Calculated properties

Ba1 Ga4 Sr1 [P6/mmm]; r2SCAN meta-GGA; computed bandgap: 0.00 eV
Nb1 Ta1 V3 [Cm], at 9 GPa; DFT (PBEsol) (remark: without LO-TO splitting); highest-frequency Γ mode without LO–TO splitting: 247 cm⁻¹
stannite-type Cu2CdSiTe4; r2SCAN meta-GGA; lattice parameter a: 6.147 Å; c lattice constant: 11.85 Å; ρ_calc: 5.768 g/cm³; average nearest-neighbor distance: 2.595 Å; average nearest-neighbor distance around Cu (CN = 4): 2.574 Å; vs lab value: a = 6.12, c = 11.79 Å (tetragonal), density = 5.8811 g/cm³ (tetragonal, calculated from X-ray cell)
NaLiIn2Se4 [I-4]; r2SCAN meta-GGA; ρ_calc: 4.176 g/cm³; average nearest-neighbor distance: 2.625 Å; lattice parameter a: 6.316 Å; c lattice constant: 11.47 Å; mean distance d_avg of the 4 nearest atoms from the In site: 2.599 Å
Al1 Ga1 In1 Sc1 [Pmmm]; DFT (PBEsol) (remark: doubtful); mean Fermi velocity ⟨vF⟩: 5.960 10⁵ m/s
C2 Mo1 W1 [Amm2]; HSE06 hybrid DFT; density of electronic states g(E) within roughly 0.2 eV on either side of the Fermi level: 0.130 states/eV per atom
S1 Se7 Ti1 Zr3 [P3m1], +0.5% biaxial strain in the (0001) plane; HSE06+D3; computed bandgap: 0.77 eV
WRuCu2 [I-4m2]; r2SCAN meta-GGA; min. optical phonon freq. at Γ (imag. as negative): 140.6 cm⁻¹